DFT results

Crystal; Symmetry; System; Method; Result
Mn2SnO6; P-31m; (2-1-12) face; r²SCAN; surface energy γ 1.50 J/m2
KSmTe2; R-3m; -; r2SCAN+rVV10; V/N 36.0 Å3/atom